{"formula": "monoclinic HfO2(001) on amorphous SiO2", "case": "Hf atom (bonded to 6 O at 2.00 to 2.18 Å; 2.3 Å from the defect's centre; 1.1 Å into the monoclinic HfO2 from the interface) at an O vacancy (charge +2; 0.6 Å into the amorphous SiO2 from the interface) in a stack", "xc": "r2SCAN ΔSCF on HSE06 geometries", "remark": "atoms' shifts narrowly missed their lab check; one small model of the interface; atoms move off their sites; the frozen core made Hf's shifts 21% too large in test molecules", "E_B(Hf 4f) − mean E_B(Hf 4f, interior of defect-free monoclinic HfO2) [eV]": 1.09}